Computed values

Formula	Space group	System	Method	Remark	Surface energy [J/m2]
cubic Dy₂O₇Sn₂	Fd3̄m	(111) surface	r2SCAN meta-GGA	-	1.4
monoclinic AlC₃NSi₃	Pm	(011) surface	r2SCAN meta-GGA	may be polar	2.7
Zr8C3O2	R-3m	(01-15) surface	r2SCAN meta-GGA	-	1.9
orthorhombic GeS₃Sc₄	Cmmm	(010) surface	r2SCAN meta-GGA	-	0.7
Ga2SnTe	I-42d	(111) surface	r2SCAN+rVV10	-	0.7
pyrochlore La₂O₇Zr₂	-	(331) surface	r2SCAN meta-GGA	-	1.2
orthorhombic InScTe₃	Pnma	(001) surface	r2SCAN meta-GGA	-	0.1
AgZn2InSe4	I-42m	(101) surface	r2SCAN meta-GGA	-	0.4
HfCuGeAs	P4/nmm	(102) surface	r2SCAN meta-GGA	-	1.2
Mg3Ga2S6	R3	(10-10) surface	r2SCAN meta-GGA	-	0.6
cubic ordered Ba₀.₇₅Sr₀.₂₅O	Pm3̄m	(310) surface	r2SCAN meta-GGA	-	0.6
rhombohedral RuTa₄	R3̄m	(011̄5) surface	r2SCAN meta-GGA	-	2.8
cubic NSc₃Zn₃	Fd3̄m	(211) surface	r2SCAN meta-GGA	-	1.6
rhombohedral BiFeO₃	-	(011̄2) surface	r2SCAN+U	-	0.7
orthorhombic GeS₂	-	(011) surface	r2SCAN+rVV10	-	0.3
orthorhombic Al₃Zr₂	Fdd2	(011) surface	r2SCAN meta-GGA	-	2.0
PbSiTe2	Pm	(10-1) surface	r2SCAN+rVV10	-	0.4
tetragonal O₃SrTi	-	(112) surface	r2SCAN+U	-	1.3
monoclinic Hf₄N₈Zr₃	C2/m	(201̄) surface	r2SCAN meta-GGA	-	1.5
hexagonal BaHIO	P6₃mc	(202̄1) surface	r2SCAN+rVV10	perhaps lowered by a distortion	0.4
tetragonal In₂Ir₂Sr	I4/mmm	(213) surface	r2SCAN+rVV10	-	1.4
tetragonal Ag₅Te₃	I4/mcm	(321) surface	r2SCAN+rVV10	-	0.4
tetragonal LiO₂Sc	I4₁/amd	(101) surface	r2SCAN meta-GGA	-	1.1
Li2SnSe3	Cc	(110) surface	r2SCAN+rVV10	-	0.4